DFT results

Crystal; Symmetry; System; Functional; Remark; Result
bare (110) face of NiAl; -; "C atom (bonded to H and 2 C, and to Ni of the surface; one of 4 alike) of intact adsorbed CpH, coverage 1.08 per nm²"; r2SCAN on r2SCAN+rVV10 geometries; -; "ground-state q_Bader(C) -0.19 e; Bader charge on core-ionised C, counting the hole's positive charge -1.18 e; change in adsorbate Bader electron population from the ground state to the core-hole state (overestimates electron transfer) 0.83; full span of initial-state C 1s XPS shifts within the set of like atoms (highest − lowest) 0.26 eV"
zinc-blende GaAs; F-43m; vacancy of Ga, charge -1, spin 1, about C3v symmetry, nucleus: As with 4 Ga at 2.45 to 2.47 Å, 4.12 Å from the atom with the most spin, mean of 3 alike; PBEsol on HSE06 geometries; probably depends on the cell's size; "arsenic-75 quadrupolar coupling constant CQ 8.64 MHz; net unpaired spin inside the atomic Voronoi polyhedron 0.029 electrons"
hydrogen-passivated silicon (001) 2×1 surface with one Ge neighbour in the top layer, at the nearest equivalent site not bonded to the reaction site; -; reaction H* + H* → H2(g) (recombinative desorption) at neighbouring atoms of two dimers in one row (Si-H and Si-H), 2.36 nm² cell; transition-state theory on ωB97M-V//r2SCAN+rVV10; r2SCAN+rVV10 missed its lab check on barriers; "log10 of the rate constant in s⁻¹ at 400 °C -6.9; log10 of the rate constant in s⁻¹ at 600 °C -2.0; log10 of the rate constant in s⁻¹ at 800 °C 1.0; log10 of the rate constant in s⁻¹ at 1000 °C 3.1"
a free-standing (110) film of 12 cation layers cut from cubic (Fm-3m) ZrO2; -; bare, held to its symmetry; PBEsol on r2SCAN+rVV10 geometries; not checked against measurements; total energy of the corresponding bulk phase relative to the bulk m-phase (P21/c) 143.3 meV per cation
dissociative electron attachment to gas-phase MoCl4(NH2) producing MoCl4⁻ and NH2; -; -; PBE0-D3(BJ)//ωB97X-D3(BJ); not checked against measurements; 0 K thermochemical threshold energy -0.58 eV
CH3OH* fragmentation step giving CH3* + OH* on a TiN(100) slab with an N/Ti mixed termination; -; -; harmonic transition-state theory on RPBE//rev-vdW-DF2; -; "log10 of the rate constant of the forward reaction in s⁻¹ at 200 °C 3.1; log10 of the rate constant of the forward reaction in s⁻¹ at 300 °C 5.1; log10 of the rate constant of the forward reaction in s⁻¹ at 400 °C 6.5; base-10 logarithm of the per-site reverse rate constant in s⁻¹ at 300 °C and unit coverages -5.2; log₁₀ of the surface reaction probability per collision from the gas phase at 300 °C -10.5"
Al atom inserted into amorphous Al3O3N; -; charge +1, Fermi level at mid-gap, mean over cells' lowest sites; PBEsol on r2SCAN geometries; "not checked against measurements; a learned potential made the glass"; "solution energy referenced to bulk Al 0.07 eV; insertion energy relative to an isolated Al atom -3.74 eV"
amorphous In-Ga-Zn-O (In:Ga:Zn = 4:2:3); -; O atom (bonded to 1 In and 3 Zn at 1.95 to 2.19 Å), defect-free, quenched sample 6; LAK on r2SCAN geometries; "such values missed their lab check; a learned potential made the glass"; ¹⁷O QCC (C_Q) -1.05 MHz
amorphous In-Ga-Zn-O (In:Ga:Zn = 1:3:2); -; "In atom (neighbours O at 2.08, 2.13, 2.18, 2.20 and 2.22 Å; nearest metal Zn at 3.04 Å; 3.1 Å from the defect) at interstitial H (charge 0; as H on metal; nearest metals In at 2.2 Å, Ga at 2.7 Å, Ga at 2.9 Å, Zn at 3.0 Å and Zn at 3.0 Å)"; r²SCAN; "a learned potential made the glass; this method's Ga and In couplings were 30 to 70% too small in two measured radicals; the isotropic part lacks core polarization; this form is never the stable one in HSE06"; "isotropic part of the ¹¹⁵In hyperfine tensor -22.9 MHz; ¹¹⁵In hyperfine coupling tensor principal component (smallest in magnitude) -22.5 MHz; ¹¹⁵In hyperfine coupling tensor principal component (intermediate in magnitude) -22.8 MHz; A_max(¹¹⁵In) (hyperfine principal value of largest magnitude) -23.5 MHz"
amorphous In-Ga-Zn-O (In:Ga:Zn = 5:1:6); -; In atom (bonded to 6 O at 2.03 to 2.47 Å), defect-free, quenched sample 4; LAK on r2SCAN geometries; "such values missed their lab check, which had only other elements; a learned potential made the glass"; ¹¹⁵In quadrupolar coupling constant C_Q -327 MHz
gaseous ZnCp2; -; name: bis(cyclopentadienyl)zinc; binary-encounter-Bethe (BEB) theory on Hartree-Fock orbitals with an ωB97M-V threshold; not checked against measurements; "maximum total electron-impact ionization cross section 24.4 Å²; energy of the electron-impact ionisation cross-section maximum 74 eV"
one Si dopant at a first-layer Cu lattice site of the Cu(100) slab; -; -; RPBE on rescaled rev-vdW-DF2 geometries; the same calculation in rev-vdW-DF2 missed its lab check on pure metals; "reaction energy ΔE for host + Si(s) → Si-substituted host + Cu(s) -0.33 eV; impurity segregation energy, E(this site) − E(same site type 5.4 Å deep) -0.08 eV"
Cu2O(100) with 5.6 bridging OH per nm² (a model of copper's native oxide); -; WCl5 adsorbed, 1.43 nm² cell; transition-state theory on HSE06-D3(BJ)//r2SCAN+rVV10; "not checked against measurements; a lower, reacted state exists; an electron probably moves on adsorption; includes a rearrangement of the surface; its electronic state is in doubt"; "Arrhenius activation energy Ea,des for desorption of the intact molecule, T = 250 °C 1.94 eV; log10 of the molecular desorption rate constant in s⁻¹ at 150 °C -5.5; log10 of the molecular desorption rate constant in s⁻¹ at 250 °C -1.1; log10 of the molecular desorption rate constant in s⁻¹ at 350 °C 1.9; log10 of the molecular desorption rate constant in s⁻¹ at 450 °C 4.0"
gaseous 1,1-dimethylhydrazine (Me2NNH2); -; "C atom (bonded to 3 H and N; one of 2 alike), isolated molecule"; RPBE ΔSCF on r2SCAN+rVV10 geometries; -; "vacuum-referenced C 1s core-level binding energy calibrated against one experimental peak 291.22 eV; C 1s binding energy shift relative to C bonded to 4 H in gas-phase CH4 0.38 eV"
interstitial H near the interfaces of HfO2 over SiO2 on Si(110); -; 2.3 Å into the amorphous HfO2 from interface 3, the second interface of SiO2 with HfO2, bonded to 1 O at charge +1, bonded to 3 Hf at charge -1, Fermi level at the VBM of Si, against H2 molecules; r²SCAN; "one site in one model; its depth differs with its charge; not checked against measurements"; defect formation energy in charge state +1 -0.31 eV
amorphous In-Ga-O with In:Ga = 2:1; -; "Ga atom (bonded to 4 O; to 5 O without the defect; 2.07 Å from the defect) at an O vacancy (charge +2; the missing O was bonded to 3 In and 1 Ga; nearest metals Ga at 2.1 Å, In at 2.4 Å, In at 2.6 Å, Ga at 3.2 Å and In at 3.3 Å)"; LAK on r2SCAN geometries; "such values missed their lab check; a learned potential made the glass"; gallium-71 quadrupolar coupling C_Q -12.5 MHz
bond scission of adsorbed CH2CHCHCHO that gives CH2CHCHCO* and H* on rhodium (111); -; -; harmonic transition-state theory on optB88-vdW//rev-vdW-DF2; the same calculation in rev-vdW-DF2 missed its lab check on barriers; "log10 of the rate constant of the forward reaction in s⁻¹ at 200 °C 9.7; log10 of the rate constant of the forward reaction in s⁻¹ at 300 °C 10.3; log10 of the rate constant of the forward reaction in s⁻¹ at 400 °C 10.6; base-10 logarithm of the per-site reverse rate constant in s⁻¹ at 300 °C and unit coverages 7.6"
the reaction cyclo[CH(CH2CH3)CH2CH2CH2CH2]* → cyclo[C(CH2CH3)CH2CH2CH2CH2]* + H* on Ir(211); -; -; RPBE//rev-vdW-DF2; -; apparent activation energy relative to the gas-phase reactant 0.95 eV
the gas-phase reaction Rh(C5Me5)(chd) → Rh(chd) + C5Me5; -; chd: 1,3-cyclohexadiene; r2SCAN-D4//PBE0-D3(BJ); "not checked against measurements; a structure keeps a stray imaginary mode"; bond dissociation energy at 298 K (as an enthalpy) 429.2 kJ/mol
amorphous In-Ga-O with In:Ga = 1:1; -; "Ga atom (bonded to 4 O; 3.67 Å from the defect) at interstitial H (charge +1; as a hydroxyl; nearest metals In at 2.7 Å, In at 2.7 Å, Ga at 2.8 Å, In at 2.8 Å and In at 2.9 Å)"; r²SCAN; "not checked against measurements; a learned potential made the glass; includes a lasting rearrangement of the glass; without the cell's charged background, about 0.2 eV higher per unit of positive charge; with the core hole its sign may differ"; "Ga 1s binding energy shift in the initial-state approximation, relative to the Ga mean in the pristine film -0.35 eV; Ga 1s binding energy shift in the initial-state approximation, relative to the same atom without the defect -0.12 eV"
inward diffusion of C at the Al/Sc-terminated Al3Sc(111) surface; -; 1.1 C atoms/nm², from its most stable site on the surface to that up to 2.15 Å deep; r2SCAN+rVV10 on rescaled rev-vdW-DF2 geometries; not checked against measurements; overall electronic energy barrier (w/o ZPVE) 0.90 eV
reaction MoOCl3(g) + e⁻ → MoOCl2⁻(g) + Cl(g); -; -; r2SCAN-D4//ωB97X-D3(BJ); not checked against measurements; 0 K thermochemical threshold energy 1.66 eV
non-crystalline Si3N4 with 4.3 surface NH2 and 4.3 surface NH per square nanometer; -; "MoO2Cl2 adsorbed on a full inhibitor layer of CF3C2H4SH (bound by CF3C2H4SH + NH2* → C3H4SF3* + NH3; 3.4 per nm²), less one molecule per cell,, 1.16 nm² cell"; transition-state theory on r2SCAN+rVV10; "not checked against measurements; one patch of a glass that a learned potential made; the reference layer relaxed to a lower form; the slab has a lower form; with estimated vibrations"; "Arrhenius activation energy Ea,des for desorption of the intact molecule, T = 400 °C 0.85 eV; lg(A/s⁻¹) for desorption of the undissociated molecule, T = 400 °C 18.2; log10 of the molecular desorption rate constant in s⁻¹ at 250 °C 10.0; log10 of the molecular desorption rate constant in s⁻¹ at 400 °C 11.9; log10 of the molecular desorption rate constant in s⁻¹ at 550 °C 13.0"
a 2-atom Mo cluster on monolayer MoTe2; -; lowest form found, unreacted with the surface; HSE06+D3(BJ)//r2SCAN+rVV10; "the same calculation in r2SCAN+rVV10 missed its lab check; rests on an intact structure that is metastable against reacting with the surface"; per-atom atomisation energy of the adsorbed cluster into gas-phase atoms, leaving the clean slab 2.16 eV
In–Sb oxidation by H2O2(aq) in InSb modeled as the InCl2(H2O)-SbH2 cluster; -; 3 further explicit waters, etchant at 1 mol/L, multistep oxidation; B3LYP-D4/C-PCM; "this method missed its lab check; B3LYP-D4 and ωB97M-V disagree, so the saddle may be misplaced; the metal has fewer neighbors than in many solids, so may react far more easily than its film; the metal may hold too few waters; ωB97M-V's barriers on metals are below measured ones"; ΔG(lower → upper point) at T = 25 °C using the barrier-determining pair from ωB97M-V 81.6 kJ/mol
elementary step CH3NH* + * → CH2NH* + H* on NiSi2(111) with Si termination; -; -; harmonic transition-state theory on RPBE//rev-vdW-DF2; -; "log10 of the rate constant of the forward reaction in s⁻¹ at 200 °C 1.1; log10 of the rate constant of the forward reaction in s⁻¹ at 300 °C 3.0; log10 of the rate constant of the forward reaction in s⁻¹ at 400 °C 4.3; base-10 logarithm of the per-site reverse rate constant in s⁻¹ at 300 °C and unit coverages 9.8"
Sb atom inserted into amorphous Si3N4; -; charge 0, mean over cells' lowest sites; r2SCAN+rVV10 on r2SCAN geometries; "not checked against measurements; a learned potential made the glass; the guest binds to a flaw of the glass in some cells"; "solution energy referenced to bulk Sb 3.19 eV; insertion energy relative to an isolated Sb atom 0.40 eV"
isolated Ta adatom on W(110); -; -; RPBE; the same calculation in r2SCAN+rVV10 missed its lab check on metal adatoms; Eb of the adatom relative to the free atom (negative = bound) -6.774 eV
benzaldehyde adsorbed on bare RuO2(110); -; coverage 0.85 per nm², intact; r2SCAN+rVV10; "this method missed its lab check; the slab's magnetism is unchecked; the slab's magnetism is probably much exaggerated"; Ead (negative values indicate attraction to the surface) -1.98 eV
oxygen vacancy in 3:2:1 amorphous In-Ga-Zn oxide (In:Ga:Zn cation ratio); -; -; r²SCAN; "a learned potential made the glass; not checked against measurements"; site-to-site standard deviation of the minimum single-hop vacancy migration barrier, q = +2 0.37 eV
cubic CoSi2; Fm-3m; Cu impurity, rich limits set by the pure elements or spontaneous vacancies, ignoring other compounds; r²SCAN; "this method missed its lab check; this route is in doubt"; "equilibrium activation energy Q for diffusion via Co vacancies in the Co-rich limit, measured from its lowest-energy site 5.26 eV; equilibrium activation energy Q for diffusion via Si vacancies in the Co-rich limit, measured from its lowest-energy site 3.49 eV; equilibrium activation energy Q for diffusion via Co vacancies in the Si-rich limit, measured from its lowest-energy site 3.56 eV; equilibrium activation energy Q for diffusion via Si vacancies in the Si-rich limit, measured from its lowest-energy site 5.48 eV"
Si–O bond cleavage in Si(OH)3-OSi(OH)3 (SiO2 cluster model) by HF2⁻ and NH4⁺ in aqueous solution; -; 3 further explicit waters, etchant at 1 mol/L, its parts already together, associative path; PBE0-D3(BJ)/SMD//B3LYP-D4; "this method missed its lab check; in ωB97M-V/SMD it lies below a neighboring minimum, so is no barrier from that side"; Gibbs free energy of TS2 (2 H transfers) relative to the separated reactants at 25 °C 28.3 kJ/mol